crystal; symmetry; system; functional; remark; result
Ga3BN2As2; Cm; neutral N antisite on the B site (N_B), 32-atom supercell, referenced to the pure elements; PET-OMat-S (machine-learned potential); -; defect formation energy 3.48 eV
Sc2CS; P63/mmc; S-site Sb (Sb_S), 1 of 8 replaced; HSE12s+SOC; -; electronic DOS in a window of about ±0.4 eV centered on the Fermi energy 0.076 states/eV per atom
calcium scandium boride (CaScB4); P6/mmm; -; HSE06; -; electronic DOS in a window of about ±0.2 eV centered on the Fermi energy 0.144 states/eV per atom
Ta2PdC; R-3m; neutral Pd-on-Ta antisite, 28-atom cell, from the pure elements; r²SCAN+SOC; -; defect formation energy 1.83 eV
Y2VAsO8; I-4m2; -; MS2; -; volume per atom 13.3 A^3/atom
Ba2La2SiGe3; Cm; -; r²SCAN; -; calculated E_gap 0.00 eV
Pb4SSe2Te(110) surface; P4/mmm; thickness t = 9.2 Å; r²SCAN; -; electron affinity (EA) 3.66 eV
ScGeSe; P4/nmm; (100) surface, 5.5 Å film; PBEsol; doubtful; electronic DOS in a window of about ±0.2 eV centered on the Fermi energy 0.415 states/eV per atom
intermetallic VPd7(100) surface; I4/mmm; thickness t = 7.7 Å; PBEsol; -; surface energy per unit area 2.00 J/m2
ordered ZnS0.25Te0.75; R3m; Te-site Sb (Sb_Te) (site 2 of 3), 1 of 12 replaced; HSE06; doubtful; "calculated max. energy gap near E_F 1.071 eV; total spin moment m_s of the cell 0.000 μ_B; highest spin magnetic moment among all atomic sites 0.000 μ_B"
intermetallic Ca3ZnAl3Sn2; P-62m; -; PBEsol; -; compression modulus 55 GPa
Hf2Zr2CN; Cmmm; Cl substituting for N, 1 in 4; r²SCAN+D3(BJ); -; electronic DOS in a window of about ±0.4 eV centered on the Fermi energy 0.451 states/eV per atom